Within r²SCAN, interstitial H (charge 0; with a neutral H atom or a hole on O) in amorphous GaZnO_x (Ga/Zn = 5/1) (remark: not checked against measurements; a learned potential made the glass; such forms are almost never the stable ones) is found to have a standard deviation of the whole ESR pattern from In, Ga and H hyperfine splittings (mean over 5 sites) of 20.8 mT, a standard deviation of the whole ESR pattern from In, Ga and H hyperfine splittings (lowest of 5 sites) of 19.6 mT, a standard deviation of the whole ESR pattern from In, Ga and H hyperfine splittings (highest of 5 sites) of 21.4 mT and a scatter (1σ) of the standard deviation of the whole ESR pattern from In, Ga and H hyperfine splittings (over 5 sites) of 0.7 mT.
Within r²SCAN + one-dimensional multiphonon theory with HSE06 coupling, the $\mathrm{Hf_{C}}$ defect in diamond (C) (spin-polarized, total moment 0 μB at charge state 0 and 1 μB at charge state -1) (remark: the carrier changes its orbital on the way; one charge would lose its carrier to a band; from an extrapolated curve; such values missed their lab check badly, and real capture can be far faster) is found to have a direct multiphonon capture cross-section at 300 K (electron capture at charge 0) of 1e-17 cm².
Within LAK on r²SCAN geometries, an H atom (neighbours Zn at 1.62 Å (which has 3 O), Zn at 1.65 Å (2 O); nearest O at 2.71 and 2.84 Å) at an O vacancy holding two H (charge 0; as two H on metals; the missing O was bonded to 3 Zn; nearest metals Zn at 1.6 Å, Zn at 2.1 Å, Zn at 2.3 Å, Zn at 3.1 Å and In at 3.7 Å) in amorphous phase of InGaZnO$_{4}$ (270 K/ps quench) (remark: such values missed their lab check, which had only other elements; a learned potential made the glass) is found to have a quadrupole coupling C_Q of ²H of 0.073 MHz and a field-gradient asymmetry η of 0.47.
An ordered monolayer of the thiol C12H10S (R-SH → RS* + ½ H2, R = biphenyl-4-yl) on clean molybdenum (110) surface was studied in rev-vdW-DF2 (remark: not checked against measurements; a small difference, which magnifies errors), where its reaction energy per added molecule (on going from 3.58 to 4.09 per nm², negative if favourable) equals -2.3 eV and its reaction energy per added molecule (on going from 4.09 to 4.77 per nm², negative if favourable) equals -3.7 eV.
the coincidence interface of Al3Sc(111) with Ti-terminated TiN(111) (matched at 1:4 surface cells, rotated by 0°, TiN strained by -3.4% and -3.4%) was studied in GGA-PBEsol (remark: the same calculation in r2SCAN missed its lab check; an idealized interface; the partner is strained, as a thick film wouldn't be; its electronic or magnetic state is unsure), where its work of adhesion equals 4.09 J/m².
An O atom (bonded to 3 Ga; 3.22 Å from the defect) at an O vacancy (charge 0; the missing O was bonded to 4 Ga; nearest metals Ga at 1.3 Å, Ga at 1.6 Å, Ga at 2.3 Å, Ga at 2.3 Å and Ga at 3.4 Å) in amorphous InGaO_x (In/Ga = 1/5) was studied in r²SCAN (remark: such values missed their lab check; a learned potential made the glass), where its quadrupole coupling C_Q of ¹⁷O equals 5.88 MHz and its field-gradient asymmetry η equals 0.22.
Vacancy-mediated Ag diffusion in TiN [Fm$\bar{3}$m] (replacing nitrogen, with a nitrogen-site vacancy as its partner) was studied in r²SCAN (remark: not checked against measurements; activation energies built on it missed their lab check), where its migration barrier (in all three dimensions) equals 3.58 eV and its top of the highest hop in which the guest moves (above the lowest guest-vacancy pair) equals 1.90 eV.
NH$_{2}$ on unpassivated, bare Ru(0001) (adsorbed without dissociation, 0.99/nm²) was studied in r²SCAN+rVV10, where its shortest bond from adsorbate N to surface Ru equals 2.11 Å and its largest change in N-H bond length on adsorption equals -0.010 Å.